We ran HSE06 on a Si dangling bond (backed by two Ge and one O) near the interface of HfO2/SiO2 on Si0.75Ge0.25(001) strained to Si (0.4 Å into the Si0.75Ge0.25 from interface 4, the lower (001) face of Si0.75Ge0.25 against SiO2, total charge 0, reaction: among the atoms of Si-H + HCl, a step that breaks Si-H, O-H and Hf-Cl and forms Si-Cl and H-H) (remark: one path at one site in one model; the products have a lower arrangement; not checked against measurements) and found that its EFS relative to isolated neutral passivated site + HCl(g) is -0.22 eV.